Simulation summary

When wurtzite-structure Al0.75Sc0.25N with 8.33% of its cation sites occupied by La ((0001) film, εxx = εyy = 0%, single SQS cell (Al32Sc12La4N48), single ferroelectric domain) is calculated with LDA (remark: the same calculation in r2SCAN+rVV10 missed its lab check), the clamped-film piezoelectric coefficient d33,f along the film normal is 11.50 pm/V.
When an In atom (bonded to 5 O at 2.04 to 2.32 Å) in non-crystalline In-Zn oxide of metal composition In:Zn = 5:1 (no defects, quench #2) is calculated with LAK on r²SCAN geometries (remark: such values missed their lab check, which had only other elements; a learned potential made the glass), the ¹¹⁵In nuclear quadrupole coupling constant (C_Q) is 160 MHz.
We ran r2SCAN on the polar Pca2₁ phase of Hf0.5Zr0.5O2 with 18.8 cat.% Ti (fully relaxed, single Hf13Zr13Ti6O64 SQS) (remark: not checked against measurements) and found that its direction-averaged optical permittivity is 5.16.
When the reaction O-H* + Ru(cymene)(chd) → O-Ru(chd)(cymene·H)* (Ru(cymene)(chd) = (1,3-cyclohexadiene)(p-cymene)ruthenium) at a full inhibitor layer of acetic acid (bound by AcOH + OH* → C2H3O2* + H2O; 3.4 per nm²), less one molecule per cell, on a-SiO2 (4.1 OH/nm²) (cell footprint 1.45 nm², gas pressure set to 10 Pa) is calculated with transition-state theory on rev-vdW-DF2//r²SCAN+rVV10 (remark: not checked against measurements; an unconfirmed saddle; one patch of a glass that a learned potential made; the product can fall back, so it assumes a further step that takes 1 s; the slab has a lower form; with estimated vibrations), the log10 of the net rate per site in s⁻¹ at 150 °C, ignoring competing reactions is -20.2, the log10 of the net rate per site in s⁻¹ at 250 °C, ignoring competing reactions is -19.4 and the log10 of the net rate per site in s⁻¹ at 350 °C, ignoring competing reactions is -18.9.